reaction SiH2I2* → SiHI2* + H* on Si-terminated tetragonal MoSi2(112) precovered with 1.8 C6H6 per nm², supercell area of 1.65 nm² / rev-vdW-DF2 (remark: this method missed its lab check on clean surfaces' barriers; the clean surface was searched harder than the layer; the clean surface's cell may differ in width) / ΔE_a,app (covered − clean), with gas-phase reference states 0.02 eV
NbCl5* → NbCl4* + Cl* on I-precovered, Si-terminated NbSi2(10-12) (5.2 I/nm²), supercell area of 1.53 nm² / r2SCAN+rVV10//rev-vdW-DF2 (remark: the same calculation in rev-vdW-DF2 missed its lab check on clean surfaces' barriers; only an estimate, as no saddle converged; it binds differently on the clean surface) / ΔE_a,app (covered − clean), with gas-phase reference states 1.96 eV
Ni(CH2CHCH2)2* → Ni(CH2CHCH2)(CH2CHCH)* + H* on Al/Ni-terminated NiAl(110) with 5.3 preadsorbed C2H5 per nm², supercell area of 0.94 nm² / rev-vdW-DF2 (remark: this method missed its lab check on clean surfaces' barriers; the layer has a lower arrangement that the search missed; the layer rearranges into a higher form than its reference, and a lower one may exist; it binds differently on the clean surface) / ΔE_a,app (covered − clean), with gas-phase reference states 1.52 eV
the reaction MoBr4* + Si* → MoBr3* + SiBr* on Mo(110) precovered with 10.7 Si per nm², 1.12 nm² cell / r2SCAN+rVV10//rev-vdW-DF2 (remark: the same calculation in rev-vdW-DF2 missed its lab check on clean surfaces' barriers; the clean surface was searched harder than the layer; the clean surface's value is doubtful) / ΔE_a,app (covered − clean), with gas-phase reference states 3.08 eV